Crystal & Symmetry & Case & Functional & Remark & Result \\
\hline
LaZnSbO & P4/nmm, tetragonal & neutral V$_{\mathrm{Sb}}$ center, 32-atom cell & r2SCAN & - & computed ε(lowest unoccupied) − ε(highest occupied) 0.000 eV \\
In$_3$As$_2$Sb & Pm, monoclinic & neutral Sb$_{\mathrm{In}}$ center (site 1 of 6), 24-atom cell & PBE & - & computed ε(lowest unoccupied) − ε(highest occupied) 0.000 eV \\
In$_2$AlP$_3$ & P3m1, trigonal & Ge$_{\mathrm{P}}$ center (next to 1 Al and 3 In), 1 in 12 & HSE06 & - & computed ε(lowest unoccupied) − ε(highest occupied) 0.000 eV \\
ordered Si$_{0.5}$Ge$_{0.375}$Sn$_{0.125}$ & R3m, rhombohedral & neutral V$_{\mathrm{Si}}$ center (site 3 of 4), 32-atom cell & PBE & - & computed ε(lowest unoccupied) − ε(highest occupied) 0.000 eV \\
ordered PbZr$_{0.5}$Ti$_{0.5}$O$_3$ & Pmm2, orthorhombic & In$_{\mathrm{Pb}}$ center, 1 in 6 & HSEsol & - & computed ε(lowest unoccupied) − ε(highest occupied) 1.167 eV; total spin moment m$_s$ of the cell 1 Bohr magnetons; maximum spin magnetic moment on a single atom 0.168 Bohr magnetons \\
ordered Sn$_{0.25}$Si$_{0.75}$ & P$\bar{3}$m1, trigonal & P$_{\mathrm{Si}}$ center (next to 4 Si), 1 in 24 & HSEsol & - & computed ε(lowest unoccupied) − ε(highest occupied) 0.000 eV \\
AsPN2F4 & Cm & Si substituting for N (site 1 of 2), 1 in 6 & HSE06@PBE & - & computed ε(lowest unoccupied) − ε(highest occupied) 1.782 eV; total spin moment m$_s$ of the cell 1 Bohr magnetons; maximum spin magnetic moment on a single atom 0.239 Bohr magnetons \\
In4Ga2P3As3 & P1 & - & r2SCAN & - & computed ε(lowest unoccupied) − ε(highest occupied) 0.191 eV \\
ordered Ge$_{1.5}$Si$_{1.5}$N$_4$ & P$\bar{6}$, hexagonal & C$_{\mathrm{N}}$ center (next to 3 Si), 12.5% C & PBE+D3 & - & computed ε(lowest unoccupied) − ε(highest occupied) 0.000 eV \\
WMoTe4 & P-6m2 & I substituting for Te (next to 3 W), under +1% of biaxial strain in the (0001) plane, 1 in 16 & vdW-DF-C09 & - & computed ε(lowest unoccupied) − ε(highest occupied) 0.000 eV \\
ordered Sn$_{0.2}$Si$_{0.3}$Ge$_{0.5}$ & Cm, monoclinic & neutral V$_{\mathrm{Sn}}$ center, 30-atom cell & r2SCAN & - & computed ε(lowest unoccupied) − ε(highest occupied) 0.000 eV \\
α-Ge$_3$N$_4$ & - & C$_{\mathrm{N}}$ center (site 3 of 4), 1 in 16 & HSEsol & - & computed ε(lowest unoccupied) − ε(highest occupied) 0.000 eV \\
ordered Sn$_{0.5}$Ge$_{0.5}$S$_{0.5}$Se$_{1.5}$ & Pm, monoclinic & - & PBEsol+D3(BJ) & - & computed ε(lowest unoccupied) − ε(highest occupied) 0.000 eV \\
Sb$_2$SSeI$_2$ & Pmn2$_1$, orthorhombic & Si$_{\mathrm{Sb}}$ center (5-fold site), 1 in 8 & HSEsol & - & computed ε(lowest unoccupied) − ε(highest occupied) 0.881 eV; total spin moment m$_s$ of the cell 1 Bohr magnetons; maximum spin magnetic moment on a single atom 0.227 Bohr magnetons \\
TiSiO$_4$ & Cmmm, orthorhombic & F$_{\mathrm{O}}$ center (next to 1 Si and 2 Ti), 6.25% F & PBE & - & computed ε(lowest unoccupied) − ε(highest occupied) 0.202 eV \\
1T-HfSe$_2$ & P$\bar{3}$m1, trigonal & P$_{\mathrm{Se}}$ center, 12.5% P & PBE+D3(BJ) & - & computed ε(lowest unoccupied) − ε(highest occupied) 0.000 eV \\
MoSeTe & P-6m2 & P substituting for Te, 1 in 8 & optB88-vdW & - & computed ε(lowest unoccupied) − ε(highest occupied) 0.000 eV \\
ordered Sc$_{0.8}$Al$_{0.2}$N & Immm, orthorhombic & - & WC & - & computed ε(lowest unoccupied) − ε(highest occupied) 0.154 eV \\
wurtzite InN & - & neutral O$_{\mathrm{i}}$ center, 36-atom cell & LDA & - & computed ε(lowest unoccupied) − ε(highest occupied) 0.000 eV \\
In$_3$GaN$_3$As & Cm, monoclinic & C$_{\mathrm{N}}$ center (site 2 of 3), under +1% of biaxial strain in the (11-20) plane (on the ordered crystal's own axes), 1 in 12 & r2SCAN+rVV10 & - & computed ε(lowest unoccupied) − ε(highest occupied) 0.000 eV \\
Ba$_3$HfTi$_2$O$_9$ & Pmm2, orthorhombic & K$_{\mathrm{Ba}}$ center (site 1 of 2), 1 in 6 & vdW-DF & - & computed ε(lowest unoccupied) − ε(highest occupied) 0.000 eV \\
Ga$_4$AsN$_3$ & P$\bar{4}$3m, cubic & neutral V$_{\mathrm{As}}$ center, 32-atom cell & PBE+D3(BJ) & - & computed ε(lowest unoccupied) − ε(highest occupied) 0.000 eV \\
CuFeTi$_2$O$_6$ & R3, rhombohedral & Ta$_{\mathrm{Ti}}$ center (site 2 of 2), 1 in 8 & PBEsol & - & computed ε(lowest unoccupied) − ε(highest occupied) 0.000 eV; computed widest band gap in the vicinity of the Fermi level 0.217 eV \\
CdAs$_2$ & I4$_1$22, tetragonal & - & rVV10 & - & computed ε(lowest unoccupied) − ε(highest occupied) 0.136 eV \\
MnZn$_4$Se$_5$ & Cm, monoclinic & Ga$_{\mathrm{Zn}}$ center (site 1 of 4), 1 in 12 & PBE & doubtful: the moment doesn't fit the electron count, so bands are partly filled on this k-mesh & computed ε(lowest unoccupied) − ε(highest occupied) 0.000 eV \\
Sn$_2$GeSeTe$_2$ & P3m1, trigonal & As$_{\mathrm{Te}}$ center (next to 3 Ge and 3 Sn), 1 in 8 & PBE & - & computed ε(lowest unoccupied) − ε(highest occupied) 0.000 eV \\
InGa$_5$P$_5$Sb & P3m1, trigonal & - & MS2 & - & computed ε(lowest unoccupied) − ε(highest occupied) 0.000 eV \\
Sr$_3$Mg$_5$AlSb$_6$ & C2/m, monoclinic & close pair & HSE06 & - & computed ε(lowest unoccupied) − ε(highest occupied) 0.000 eV; maximum spin magnetic moment on a single atom 0.000 Bohr magnetons \\
Ge2Si & I-4m2 & neutral Si vacancy, 30-atom cell & GFN1-xTB (tight binding) & - & computed ε(lowest unoccupied) − ε(highest occupied) 0.000 eV \\
ordered Sn$_{0.2}$Si$_{0.8}$C & R3m, rhombohedral & neutral V$_{\mathrm{C}}$ center (site 5 of 5), 30-atom cell & r2SCAN+rVV10 & - & computed ε(lowest unoccupied) − ε(highest occupied) 0.000 eV \\
ordered Si$_{0.5}$Ge$_{0.25}$Sn$_{0.25}$ & P$\bar{4}$m2, tetragonal & neutral V$_{\mathrm{Ge}}$ center, 32-atom cell & r2SCAN & - & computed ε(lowest unoccupied) − ε(highest occupied) 0.000 eV \\
HfZrTiSe$_6$ & - & nanosheet & PBEsol & - & computed ε(lowest unoccupied) − ε(highest occupied) 0.000 eV \\